{"formula": "CuCo₂Mo", "sg": "I4/mmm", "xc": "HSE06", "volume [Å³/atom]": 11.5}